DFT results

compound & system & method & remark & A_iso(⁶⁹Ga) [MHz] & axial hyperfine coupling constant b of ⁶⁹Ga (with A∥ = a + 2b) [MHz] \\
\hline
gallium(III) nitride (GaN) & In substituting for Ga neighboring the Ga vacancy, charge -2, spin 1/2, about Cs symmetry, nucleus: Ga with 4 N at 1.94 to 1.95 Å, 4.4 Å from the atom with the most spin, mean of 2 alike & HSE06 hybrid DFT & rough, as it's sensitive to the k-mesh; the isotropic part lacks core polarization & -5.53 & 0.85 \\